Calculated properties

compound & space group & theory & calculated energy band gap [eV] \\
\hline
GeTa13Mo7Se39 & Pm & r2SCAN & 0.16 \\
Ta$_4$CuY$_2$CsO$_{14}$ & P2$_1$/c & HSE06 & 2.64 \\